HSE06 on r²SCAN geometries predicts that an In atom (bonded to 6 O at 2.11 to 2.25 Å) in non-crystalline In–Ga–Zn oxide with [In]:[Ga]:[Zn] = 3:1:1 (undefected host, quenched structure no. 8) (remark: such values missed their lab check, which had only other elements; a learned potential made the glass) has a quadrupole coupling C_Q of ¹¹⁵In of -128 MHz.
HSE06 on r²SCAN geometries predicts that an In atom (bonded to 4 O; 3.35 Å from the defect) at an O vacancy holding one H (charge +1; as H on metal; the missing O was bonded to 2 In and 1 Zn; nearest metals Zn at 2.0 Å, In at 2.1 Å, In at 2.5 Å, Zn at 2.8 Å and Zn at 3.2 Å) in In-Zn-O in the amorphous phase (In:Zn at. ratio 1:5) (remark: such values missed their lab check, which had only other elements; a learned potential made the glass) has a quadrupole coupling C_Q of ¹¹⁵In of 211 MHz.
HSE06 on r²SCAN geometries predicts that an In atom (bonded to 5 O; 3.48 Å from the defect) at interstitial H (charge +1; as a hydroxyl; nearest metals In at 2.7 Å, In at 2.7 Å, In at 2.8 Å, Ga at 3.1 Å and In at 3.5 Å) in amorphous In-Ga oxide (In:Ga = 3:1) (remark: such values missed their lab check, which had only other elements; a learned potential made the glass) has a quadrupole coupling C_Q of ¹¹⁵In of -182 MHz.
HSE06 on r²SCAN geometries gives an In atom (bonded to 6 O; 3.59 Å from the defect) at interstitial H (charge -1; as a hydroxyl; nearest metals Zn at 2.3 Å, Zn at 2.4 Å, Ga at 2.7 Å, Zn at 2.9 Å and Ga at 3.0 Å) in amorphous In-Ga-Zn oxide (In:Ga:Zn = 2:1:3) (remark: such values missed their lab check, which had only other elements; a learned potential made the glass; it may ionize in a larger cell; metals trap two of the electrons, and in HSE06 such forms are almost never as stable as charge +1) a quadrupole coupling C_Q of ¹¹⁵In of 161 MHz.
r²SCAN predicts that an In atom (bonded to 6 O at 2.09 to 2.42 Å) in amorphous In-Ga-Zn oxide (In:Ga:Zn = 5:1:3) (defect-free, quenched sample 5) (remark: such values missed their lab check, which had only other elements; a learned potential made the glass) has a quadrupole coupling C_Q of ¹¹⁵In of -231 MHz and a field-gradient asymmetry η of 0.66.
r²SCAN gives an In atom (bonded to 5 O; 2.76 Å from the defect) at an O vacancy with one H 2.5 Å away (charge -1; as H on metal; the missing O was bonded to 2 In, 1 Ga and 1 Zn; the metals nearest to the vacant site are In at 1.6 Å, Ga at 1.7 Å, Zn at 2.3 Å, In at 2.6 Å and In at 3.5 Å) in non-crystalline In–Ga–Zn oxide with [In]:[Ga]:[Zn] = 2:3:1 (remark: such values missed their lab check, which had only other elements; a learned potential made the glass; metals trap two of the electrons, and in HSE06 such forms are almost never as stable as charge +1) a quadrupole coupling C_Q of ¹¹⁵In of 270 MHz and a field-gradient asymmetry η of 0.80.
r²SCAN gives an In atom (bonded to 6 O; 2.68 Å from the defect) at interstitial H (charge +1; as a hydroxyl; nearest metals In at 2.7 Å, Zn at 2.7 Å, Zn at 2.8 Å, In at 2.8 Å and In at 2.9 Å) in amorphous In-Ga-Zn oxide (In:Ga:Zn = 4:1:1) (remark: such values missed their lab check, which had only other elements; a learned potential made the glass) a quadrupole coupling C_Q of ¹¹⁵In of -160 MHz and a field-gradient asymmetry η of 0.73.
r²SCAN predicts that an In atom (bonded to 6 O; 3.68 Å from the defect) at an O vacancy (charge +2; the missing O was bonded to 3 In; nearest metals In at 2.2 Å, In at 2.4 Å, In at 2.6 Å, In at 3.0 Å and In at 3.4 Å) in In₂O₃ in the amorphous phase (remark: such values missed their lab check, which had only other elements; a learned potential made the glass) has a quadrupole coupling C_Q of ¹¹⁵In of -376 MHz and a field-gradient asymmetry η of 0.14.
LAK on r²SCAN geometries gives an In atom (bonded to 5 O and 1 H; to 6 O without the defect; 2.00 Å from the defect) at an O vacancy with one H 4.6 Å away (charge -1; as H on metal; the missing O was bonded to 3 In and 1 Zn; the metals nearest to the vacant site are In at 1.7 Å, In at 2.3 Å, In at 2.5 Å, In at 2.5 Å and Zn at 3.5 Å) in In-Zn-O in the amorphous phase (In:Zn at. ratio 1:1) (remark: such values missed their lab check, which had only other elements; a learned potential made the glass; it may ionize in a larger cell; metals trap two of the electrons, and in HSE06 such forms are almost never as stable as charge +1) a quadrupole coupling C_Q of ¹¹⁵In of 122 MHz.
r²SCAN predicts that an In atom (bonded to 6 O; 3.01 Å from the defect) at interstitial H (charge -1; as a hydroxyl; nearest metals Ga at 2.4 Å, In at 2.6 Å, Ga at 2.7 Å, Ga at 2.9 Å and Ga at 2.9 Å) in In-Ga-O in the amorphous phase (In:Ga at. ratio 1:5) (remark: such values missed their lab check, which had only other elements; a learned potential made the glass; metals trap two of the electrons, and in HSE06 such forms are almost never as stable as charge +1; the sign means little, as η is near 1) has a quadrupole coupling C_Q of ¹¹⁵In of 157 MHz and a field-gradient asymmetry η of 0.94.
r²SCAN gives an In atom (with a share of the trapped electrons; neighbours O at 2.17, 2.17, 2.21 and 2.22 Å; nearest metal In at 2.96 Å; 1.8 Å from the defect) at an O vacancy holding one H (charge -1; as H on metal; the missing O was bonded to 3 In; nearest metals In at 1.8 Å, In at 2.2 Å, In at 2.2 Å, In at 2.9 Å and In at 3.6 Å) in non-crystalline In–Ga–Zn oxide with [In]:[Ga]:[Zn] = 10:1:1 (remark: such values missed their lab check, which had only other elements; a learned potential made the glass; it may ionize in a larger cell; metals trap two of the electrons, and in HSE06 such forms are almost never as stable as charge +1) a quadrupole coupling C_Q of ¹¹⁵In of 249 MHz and a field-gradient asymmetry η of 0.65.
HSE06 on r²SCAN geometries gives an In atom (with a share of the trapped electrons; neighbours O at 2.10, 2.13 and 2.21 Å; nearest metal Zn at 3.01 Å; 2.43 Å from the defect) at interstitial H (charge -1; as a hydroxyl; nearest metals In at 2.4 Å, In at 2.7 Å, In at 2.8 Å, In at 2.8 Å and Zn at 3.2 Å) in In-Zn-O in the amorphous phase (In:Zn at. ratio 5:1) (remark: such values missed their lab check, which had only other elements; a learned potential made the glass; it may ionize in a larger cell; metals trap two of the electrons, and in HSE06 such forms are almost never as stable as charge +1; includes a lasting rearrangement of the glass) a quadrupole coupling C_Q of ¹¹⁵In of -327 MHz and a field-gradient asymmetry η of 0.77.
r²SCAN predicts that an In atom (bonded to 6 O; 3.71 Å from the defect) at an O vacancy holding one H (charge -1; as H on metal; the missing O was bonded to 2 In and 1 Zn; nearest metals In at 1.4 Å, In at 2.0 Å, Zn at 3.1 Å, Zn at 3.2 Å and In at 3.7 Å) in In-Zn-O in the amorphous phase (In:Zn at. ratio 2:1) (remark: such values missed their lab check, which had only other elements; a learned potential made the glass; metals trap two of the electrons, and in HSE06 such forms are almost never as stable as charge +1; includes a lasting rearrangement of the glass) has a quadrupole coupling C_Q of ¹¹⁵In of 204 MHz and a field-gradient asymmetry η of 0.17.
LAK on r²SCAN geometries predicts that an In atom (bonded to 6 O; 3.56 Å from the defect) at two interstitial H from a split H2 (charge 0; as one H on metal and a hydroxyl; the metals nearest to either H are In at 1.7 Å, Zn at 2.5 Å, Ga at 2.6 Å, In at 2.6 Å and Ga at 3.0 Å) in amorphous In-Ga-Zn oxide (In:Ga:Zn = 2:1:1) (remark: such values missed their lab check, which had only other elements; a learned potential made the glass; the structure isn't a minimum in HSE06) has a quadrupole coupling C_Q of ¹¹⁵In of 324 MHz.
r²SCAN predicts that an In atom (bonded to 4 O; 3.42 Å from the defect) at interstitial H (charge -1; as H on metal; nearest metals Zn at 1.6 Å, In at 2.2 Å, Zn at 2.4 Å, In at 3.1 Å and Zn at 3.1 Å) in In-Zn-O in the amorphous phase (In:Zn at. ratio 1:2) (remark: such values missed their lab check, which had only other elements; a learned potential made the glass; usually not the lowest form at this charge) has a quadrupole coupling C_Q of ¹¹⁵In of -174 MHz and a field-gradient asymmetry η of 0.58.
HSE06 on r²SCAN geometries gives an In atom (bonded to 6 O; 4.00 Å from the defect) at an O vacancy holding two H (charge 0; as two H on metals; the missing O was bonded to 4 In; nearest metals In at 2.2 Å, In at 2.2 Å, In at 2.3 Å, In at 2.4 Å and Ga at 3.7 Å) in In-Ga-O in the amorphous phase (In:Ga at. ratio 2:1) (remark: such values missed their lab check, which had only other elements; a learned potential made the glass) a quadrupole coupling C_Q of ¹¹⁵In of -217 MHz.
r²SCAN gives an In atom (bonded to 6 O at 2.09 to 2.53 Å) in non-crystalline In–Ga–Zn oxide with [In]:[Ga]:[Zn] = 1:3:6 (undefected host, quenched structure no. 5) (remark: such values missed their lab check, which had only other elements; a learned potential made the glass) a quadrupole coupling C_Q of ¹¹⁵In of 273 MHz and a field-gradient asymmetry η of 0.77.
LAK on r²SCAN geometries gives an In atom (bonded to 6 O; 3.45 Å from the defect) at an O vacancy holding one H (charge -1; as H on metal; the missing O was bonded to 2 In and 2 Ga; nearest metals Ga at 1.7 Å, Ga at 1.9 Å, In at 2.9 Å, In at 3.4 Å and In at 3.4 Å) in non-crystalline In–Ga–Zn oxide with [In]:[Ga]:[Zn] = 3:2:1 (remark: such values missed their lab check, which had only other elements; a learned potential made the glass; it may ionize in a larger cell; metals trap two of the electrons, and in HSE06 such forms are almost never as stable as charge +1; includes a lasting rearrangement of the glass) a quadrupole coupling C_Q of ¹¹⁵In of 105 MHz.
r²SCAN predicts that an In atom (bonded to 5 O at 2.08 to 2.20 Å) in non-crystalline In–Ga–Zn oxide with [In]:[Ga]:[Zn] = 2:1:2 (undefected host, quenched structure no. 5) (remark: such values missed their lab check, which had only other elements; a learned potential made the glass) has a quadrupole coupling C_Q of ¹¹⁵In of 126 MHz and a field-gradient asymmetry η of 0.55.
HSE06 on r²SCAN geometries gives an In atom (bonded to 5 O; 3.75 Å from the defect) at an O vacancy holding two H (charge +2; as one H on metal and a hydroxyl; the missing O was bonded to 2 In and 1 Ga; nearest metals Ga at 1.8 Å, In at 2.3 Å, In at 2.9 Å, In at 3.7 Å and Ga at 3.7 Å) in In-Ga-O in the amorphous phase (In:Ga at. ratio 1:1) (remark: such values missed their lab check, which had only other elements; a learned potential made the glass) a quadrupole coupling C_Q of ¹¹⁵In of 148 MHz.
r²SCAN predicts that an In atom (bonded to 6 O; 3.98 Å from the defect) at interstitial H (charge -1; as a hydroxyl; nearest metals In at 2.5 Å, In at 2.5 Å, Ga at 2.5 Å, Ga at 2.6 Å and In at 2.6 Å) in amorphous In-Ga oxide (In:Ga = 1:2) (remark: such values missed their lab check, which had only other elements; a learned potential made the glass; metals trap two of the electrons, and in HSE06 such forms are almost never as stable as charge +1) has a quadrupole coupling C_Q of ¹¹⁵In of 278 MHz and a field-gradient asymmetry η of 0.14.
r²SCAN predicts that an In atom (bonded to 5 O; 3.90 Å from the defect) at an O vacancy with one H 2.1 Å away (charge -1; as H on metal; the missing O was bonded to 2 In, 1 Ga and 1 Zn; the metals nearest to the vacant site are In at 1.3 Å, In at 2.1 Å, Ga at 2.3 Å, Zn at 2.7 Å and Ga at 3.4 Å) in amorphous InGaZnO4 (cooled at 3 K/ps) (remark: such values missed their lab check, which had only other elements; a learned potential made the glass; metals trap two of the electrons, and in HSE06 such forms are almost never as stable as charge +1) has a quadrupole coupling C_Q of ¹¹⁵In of -241 MHz and a field-gradient asymmetry η of 0.80.
LAK on r²SCAN geometries gives an In atom (bonded to 5 O; to 6 O without the defect; 2.36 Å from the defect) at an O vacancy (charge +2; the missing O was bonded to 1 In, 2 Ga and 1 Zn; nearest metals In at 2.4 Å, Ga at 2.5 Å, Zn at 2.7 Å, Ga at 2.8 Å and Zn at 3.2 Å) in amorphous In-Ga-Zn oxide (In:Ga:Zn = 1:4:1) (remark: such values missed their lab check, which had only other elements; a learned potential made the glass; includes a lasting rearrangement of the glass) a quadrupole coupling C_Q of ¹¹⁵In of -362 MHz.